cubic Y2O3 in Ia-3, Cu on Y's site, on the Y site with 6 O neighbours at a mean 2.28 Å, net spin 1 μB at charge +1 and 2 μB at charge 0, in a metastable form at charge +1
functional: HISS
remark: may be a broken-symmetry spin state; such values missed their lab check
vertical luminescence energy for conduction-band electron capture, initial defect charge +1: 4.04 eV

Sb_6 cluster on the clean wurtzite ZnO(10-10) surface, unreacted adsorbed state
functional: rev-vdW-DF2
remark: the same calculation in r2SCAN+rVV10 missed its lab check; a larger cell may hold a lower, longer shape; the flat form isn't level
heaped or upright form energy, taken relative to the flat-lying form: 0.04 eV

single Al adatom at an A-type step on Al(111) with Mg in every other edge site
functional: RPBE
remark: the adatom is metastable, as it's lower once it enters or rearranges the surface; the added element's arrangement is assumed
adatom energy at the step bottom relative to the terrace: -0.565 eV

a Ga dangling bond (backed by three N) near the interface of SiO2 on the polar faces of Al0.25Ga0.75N, 0.6 Å into the Al0.25Ga0.75N from interface 1, the metal face, (0001), of Al0.25Ga0.75N against SiO2, total charge 0, reaction: among the atoms of Ga-H + HF, a step that breaks Ga-H and F-H and forms Al-F and H-H
functional: hybrid DFT (HSE06)
remark: one path at one site in one model; a more direct path may be much lower; an end point may not be fully relaxed; the path dips below its start; not checked against measurements
ΔE‡ (forward): 0.12 eV

amorphous oxide with a metal composition of In:Ga:Zn = 1:1:2, In atom (bonded to 6 O at 2.07 to 2.52 Å), non-defective cell, melt-quench realization 8
functional: r2SCAN with semicore states
remark: such values missed their lab check, which had only other elements; a learned potential made the glass
C_Q (e²qQ/h) of ¹¹⁵In: 378 MHz

amorphous Al2O3 film on bixbyite-phase In2O3(001), O atom (bonded to 2 Al at 1.83 to 1.85 Å and 2 In at 2.26 to 2.34 Å; 4.0 Å from the defect's centre; at the interface) at an O vacancy with 2 N in place of 2 O beside it (charge +4; 0.9 Å into the amorphous Al2O3 from the interface) in a stack
functional: PBEsol ΔSCF on HSE06 geometries
remark: atoms' shifts narrowly missed their lab check; one small model of the interface; includes a wider rearrangement of the stack; atoms move off their sites
O 1s core-level shift relative to the same atom in the defect-free structure: 1.49 eV
O 1s initial-state shift referenced to the same atom without the defect: 1.53 eV
ΔE_B^final(O 1s), screening term only, vs. the same atom without the defect: -0.04 eV

N2O(ads) → N2(ads) + O(ads) on Ru(0001) with 0.6 nm⁻² of preadsorbed para-cymene, 1.59 nm² cell, cymene: p-cymene
functional: rev-vdW-DF2
remark: this method missed its lab check on clean surfaces' barriers; the clean surface's value is doubtful; the clean surface's cell may differ in width
difference in gas-referenced transition-state energy between the covered and clean surfaces (covered − clean): 0.00 eV

monoclinic HfO2 (-111) surface after fluorination (18.3 × 10¹⁴ F atoms/cm²), surface Hf atom (bonded to 3 O and 4 F, and to Cl of the adsorbate; 2.1 Å below the adsorbate-free surface's top heavy atom) beside intact adsorbed AlMe2Cl, adsorbed at an areal density of 0.76/nm²
functional: r2SCAN ΔSCF on r2SCAN+rVV10 geometries
remark: its lab check passed, but had no case like this; the surface is metastable, as it has a lower form; its calibration, in a metal, may not carry over; a bond of the surface opens; less sure, as electrons probably drifted into a level that the hole pulls down; less sure for a transition metal in a compound
Hf 4f7/2 BE (vs. E_vac of the adsorbate-free surface, one-point calibration to experiment): 24.77 eV

WSi2 in I4/mmm, Sc on W's site, rich limits set by the pure elements or spontaneous vacancies, ignoring other compounds
functional: optB86b-vdW on r2SCAN geometries
remark: not checked against measurements; may not be converged with the cell's size
heat of solution of bulk scandium at the W-rich limit: 0.64 eV
heat of solution of bulk scandium at the Si-rich limit: -0.28 eV

bare Ir(111), Br atom (bonded to Ti, and to Ir of the surface; one of 3 alike) of intact adsorbed TiBr4, coverage 0.98 per nm²
functional: RPBE ΔSCF on r2SCAN+rVV10 geometries
remark: not checked against measurements
ΔBE(Br 3d5/2) vs. Br bonded to Ti in TiBr4(g) (adsorbate-free surface work function Φ added): -1.92 eV

the first transition state in the aqueous cleavage of the Si-O bond of Si(CH=CH2)(CH3)2-OSiH3 (a cluster model of a silylated oxide or low-k film) by water (helped by H3PO4), 3 further explicit waters, etchant at 1 mol/L, associative path; at this point: Si-O forms and 2 H transfers
functional: B3LYP-D4/C-PCM
r(Si–O_leaving): 1.859 Å
imag. freq. (abs. value): 164 cm^-1
r(Si–O, forming): 2.332 Å
∠(forming bond, bond to LG): 178 °

zinc blende GaAs in F-43m, Ta-on-Ga substitution, spin-1/2 center with net charge +1 and nearly D_2d geometry
functional: r2SCAN on HSE06 geometries
total spin population on the As atoms: 0.06 electrons
total spin population on the Ga atoms: 0.15 electrons
total spin population on the Ta atoms: 0.79 electrons

Ta in P4_2/mnm, diffusion of interstitial Pd
functional: PBEsol on r2SCAN geometries
remark: not checked against measurements; activation energies built on it missed their lab check
migration energy for three-dimensional diffusion: 1.10 eV

fluorinated anatase TiO2(101), with 5.2 terminal F and 5.2 bridging F per nm², surface Ti atom (bonded to 2 F and 4 O, and to N of the adsorbate; 1.3 Å below the adsorbate-free surface's top heavy atom) beside intact adsorbed pyridine, coverage 0.86 per nm²
functional: r2SCAN+rVV10
minimum bond distance r_min(Ti–F): 1.77 Å
largest bonded Ti–F distance: 1.94 Å
minimum bond distance r_min(Ti–O): 1.90 Å
largest bonded Ti–O distance: 2.46 Å
r(Ti_surf–N_ads): 2.28 Å

N2H4* dissociation to NH2NH* and H* on the PhEt-covered Mo(321) surface (1.2 PhEt/nm²), 1.67 nm² cell, PhEt: ethylbenzene
functional: RPBE//rev-vdW-DF2
activation barrier relative to the adsorbed reactant: 0.61 eV
reverse barrier height, E_b,rev, from products at infinite separation on the surface: 1.71 eV

amorphous oxide with a metal composition of In:Ga:Zn = 4:1:1, O atom (bonded to 2 In and 1 Ga; 3.40 Å from the defect) at an O vacancy (charge +2; the missing O was bonded to 3 In; nearest metals In at 2.3 Å, In at 2.4 Å, In at 2.8 Å, In at 3.6 Å and In at 3.6 Å)
functional: DFT (r2SCAN)
remark: such values missed their lab check; a learned potential made the glass; includes a lasting rearrangement of the glass
NQCC C_Q for ¹⁷O: 4.11 MHz
quadrupolar asymmetry: 0.86

isolated Nb adatom at the A-type step (square microfacet) of Ag(111)
functional: transition-state theory on RPBE with r2SCAN+rVV10's prefactor
remark: the same calculation in r2SCAN+rVV10 missed its lab check on barriers; the adatom is metastable, as it's lower once it enters or rearranges the surface; only a scale, as the barrier is under 3 kT
hop frequency per pathway on the terrace at 25 °C: 2e+11 s⁻¹
hop frequency per pathway on the terrace at 100 °C: 2.8e+11 s⁻¹
hop frequency per pathway on the terrace at 250 °C: 4e+11 s⁻¹
hop frequency per pathway on the terrace at 400 °C: 4.9e+11 s⁻¹

GaN(10-10) with coadsorbed OH (one on each surface Ga) and H (one on each surface N), etch step *Ga + *NH + HF(g) + HF(g) → *Ga-F + *NH-H + HF(g) (HF splitting its H-F bond over Ga and NH, with a second HF as the proton's relay), 0.99 nm² surface cell
functional: r2SCAN+rVV10
change in outward dipole moment per cell after the reaction step and removal of any gaseous product, relative to the surface before the step: -0.13 e Å

gas-phase silylation Ti(N(CH3)2)2Cl2 + Si2H6 → Ti(N(CH3)2)(SiH3)Cl2 + SiH3N(CH3)2
functional: ωB97X-D3(BJ)
length of the newly formed Ti–Si bond in the first product: 2.51 Å
first-product Mayer bond order for the newly created Ti–Si bond: 0.96
Hirshfeld charge q(Ti) in the first product: 0.37 e
length of the newly formed Si–N bond in the second product: 1.72 Å
Mayer bond order between the newly bonded Si and N atoms in the second product: 1.11
charge on the silicon centre in the second product by Hirshfeld partitioning: 0.34 e

ZrSiO4 in I41/amd, P on Si's site next to P on Si's site, in its lowest form at each charge
functional: DD-r2SCAN
remark: the pair may not be bound; not checked against measurements
(2−/0) transition level above the valence band: 6.72 eV
pressure coefficient of the (0/-2) transition level relative to the valence band maximum: 23 meV/GPa
pressure coefficient of the energy separation from the (0/-2) level up to the CBM: 4 meV/GPa

bare (110) face of InP, F atom (in F5W; bonded to W; F-W 1.90 Å; one of 4 alike) of the adsorbed product of the step WF6 → WF5* + F*, adsorbed at an areal density of 0.68/nm²
functional: r2SCAN ΔSCF on r2SCAN+rVV10 geometries
remark: not checked against measurements; the product may have lower forms
initial-state component of the F 1s binding energy shift with respect to F bound to W in gaseous WF6: -0.70 eV

Ge(111) with a single hydrogen atom chemisorbed on each first-layer germanium atom, etch step (*Ge)GeHCl2 → *GeH + GeCl2(g) (GeCl2 leaving), 1.25 nm² surface cell
functional: transition-state theory on rev-vdW-DF2//r2SCAN+rVV10
remark: r2SCAN+rVV10 missed its lab check on barriers
decadic logarithm of the rate coefficient in s⁻¹ for passage over the barrier at 25 °C: -10.8
decadic logarithm of the rate coefficient in s⁻¹ for passage over the barrier at 250 °C: -0.7
decadic logarithm of the rate coefficient in s⁻¹ for passage over the barrier at 600 °C: 4.8

tetragonal SnO, Y-on-Sn substitution, charge state +1
functional: DFT (r2SCAN)
remark: such values missed their lab check, which had only other elements
Sn 3d binding-energy shift from the defect-free crystal in the initial-state approximation (average of 4 atoms 3.5 Å from the defect center): 0.17 eV
Sn 3d binding-energy shift from the defect-free crystal in the initial-state approximation (average of 4 atoms 3.8 Å from the defect center): 0.34 eV
Sn 3d binding-energy shift from the defect-free crystal in the initial-state approximation (average of 3 atoms 3.9 Å from the defect center): 0.13 eV

amorphous oxide with a metal composition of In:Ga:Zn = 2:1:3, Ga atom (neighbours O at 1.82, 1.86 and 1.90 Å; H at 1.55 Å; nearest metal Zn at 3.04 Å; 1.55 Å from the defect) at an O vacancy with one H 2.2 Å away (charge -1; as H on metal; the missing O was bonded to 1 Ga and 2 Zn; the metals nearest to the vacant site are In at 1.6 Å, In at 1.8 Å, Ga at 2.5 Å, Zn at 2.6 Å and Zn at 3.2 Å)
functional: r2SCAN ΔSCF
remark: not checked against measurements; a learned potential made the glass; the structure isn't a minimum in HSE06; metals trap two of the electrons, and in HSE06 such forms are almost never as stable as charge +1; includes a lasting rearrangement of the glass; without the cell's charged background, about 0.2 eV higher per unit of positive charge
Ga 2p XPS binding energy shift vs. the mean over Ga atoms in the defect-free film: -0.21 eV

CaSi2 in R-3m, interstitial Cl next to a vacancy of Ca
functional: DFT (r2SCAN)
remark: not checked against measurements
defect formation energy relative to the lowest-energy Cl site at the Ca-rich limit where a native defect becomes spontaneous: 2.79 eV
defect formation energy relative to the lowest-energy Cl site at the Si-rich limit where a native defect becomes spontaneous: 0.00 eV
E_f − E_f,min for Cl sites at mid-range chemical potentials: 0.68 eV

single Mn atom adsorbed on clean RuAl(110)
functional: transition-state theory on r2SCAN+rVV10 with rev-vdW-DF2's prefactor
remark: this method missed its lab check on barriers; the program warned about an electronic state; the slab's magnetism may be an artefact
per-path rate constant for hopping in the lowest-barrier direction at 25 °C: 710 s⁻¹
per-path rate constant for hopping in the lowest-barrier direction at 100 °C: 68000 s⁻¹
per-path rate constant for hopping in the lowest-barrier direction at 250 °C: 1.3e+07 s⁻¹
per-path rate constant for hopping in the lowest-barrier direction at 400 °C: 2.3e+08 s⁻¹

monolayer of MoS2, then modified (added O: 5.7 per nm²), recoil ejection of SO2 from the surface, kick along the outward normal to the group SO2 as a whole, which has 2 S-O and 1 S-Mo bonds to the surface and whose S lies 1.18 Å below the highest atom, 1.40 nm² cell at 0 K
functional: r2SCAN molecular dynamics
remark: not checked against measurements; may be off, as the trajectory didn't conserve energy well
estimated outward kinetic energy E_k retained by SMoO6 after ejection by a recoil of 3.316 eV: 0.55 eV

amorphous In-Zn oxide (In:Zn = 2:1), O atom (bonded to 4 In; 3.32 Å from the defect) at interstitial H (charge +1; as a hydroxyl; nearest metals Zn at 2.4 Å, In at 2.6 Å, Zn at 2.8 Å, In at 2.9 Å and In at 2.9 Å)
functional: LAK on r2SCAN geometries
remark: such values missed their lab check; a learned potential made the glass
NQCC C_Q for ¹⁷O: 2.14 MHz

amorphous oxide with a metal composition of In:Ga:Zn = 1:4:1, Ga atom (bonded to 4 O; 2.55 Å from the defect) at interstitial H (charge -1; as a hydroxyl; nearest metals Ga at 2.5 Å, Ga at 2.5 Å, Ga at 2.7 Å, Ga at 2.9 Å and Zn at 2.9 Å)
functional: DFT (r2SCAN)
remark: such values missed their lab check; a learned potential made the glass; metals trap two of the electrons, and in HSE06 such forms are almost never as stable as charge +1; includes a lasting rearrangement of the glass
gallium-71 quadrupolar coupling C_Q: 18.8 MHz
quadrupolar asymmetry: 0.59

the transition state for diffusion of Cl into the Si/Ti-terminated Ti5Si3(0001) surface, 2.1 Cl atoms/nm², between its most stable site up to 2.15 Å deep and that 2.15 to 4.3 Å deep
functional: rev-vdW-DF2
maximum atomic displacement d_max in the host: 0.38 Å
energy penalty for host lattice deformation: 1.36 eV

Ni at the Σ5 (001) twist grain boundary in fcc Rh, substituting for Rh, 2.77 solute atoms per nm²
functional: DFT (r2SCAN)
remark: the functionals differ on the solute's moment
Ni solute magnetic moment: 0.70 Bohr magnetons

amorphous phase of Na2Si2O5, reaction Na-O + H2 → Na-H + H-O of one molecule with one Na-O bond, at one 2.41 Å bond picked for a low transition state, with the attacked Na bonded to 4 O, and the leaving O to 1 Si and 4 Na at angles of 76°, 89°, 112° and 137° to the bond
functional: PBE0-D3(BJ) on r2SCAN+rVV10 geometries
remark: barely checked against measurements; a learned potential made the glass; other bonds change too; probably about 0.2 eV too low, to judge by coupled cluster on molecules; the search is unsure in glasses with a metal; includes the molecule's move from another atom, where it may react more easily
energy barrier relative to the most stable pre-reaction complex at the bond: 1.24 eV